Simulation summary

According to MS1, In substituting for Be in orthorhombic BeSiN2 (Pna21) (1 in 8) has a total magnetic moment per cell of 1 μ_B and a largest atomic spin magnetic moment of 0.141 μ_B. At the vdW-DF-C09 level, Hf on the Ti site (Hf_{Ti}) in Ti3Si (No. 223) (1 in 24) (remark: doubtful: it includes the strain energy of another functional's geometry) shows a substitutional energy of 0.39 eV. According to HSEsol, the (001) facet of Hf2Sb (No. 139) (18.9 Å film) has a computed bandgap energy of 0.00 eV. At the PBEsol level, the (110) facet of TiWMoAl (No. 216) (6.6 Å film) shows a near-Fermi-level density of states (DOS, window half-width ≈ 0.2 eV) of 0.887 states/eV per atom. According to PBEsol, Te on the Pb site (Te_{Pb}) in PbO2 (No. 62) (1 in 8) has a near-Fermi-level density of states (DOS, window half-width ≈ 0.4 eV) of 0.141 states/eV per atom. According to PBEsol+DMFT, BaSrCu3O5 (No. 38) has a highest long-lived on-site d-electron moment in the paramagnetic (PM) phase of 0.382 μ_B, a maximum equal-time d-shell moment of 0.914 μ_B and a QP mass enhancement of 3.207. According to PBEsol, Si substituting for Ga in MnRh6Ga (Pmmm) (1 in 4) has a substitutional energy of -0.43 eV. At the SevenNet-0 (machine-learned potential) level, the (010) facet of LaNbO4 (No. 13) (11.3 Å film) shows a surface energy of 0.78 J m-2. At the LDA level, PdNiSb4 (No. 14) shows a computed bandgap energy of 0.00 eV. According to PBEsol, Hf4O (No. 43) has an atomic volume of 17.8 Å³ per atom. According to HSE12s, a (100) film of Hf4Se (about 8 Å thick) (remark: doubtful: this k-mesh is coarse for a metal) has a work function φ of 3.27 eV. At the mBEEF level, the (100) facet of Y3AsS2 (No. 71) (3.9 Å film) shows a computed bandgap energy of 0.00 eV.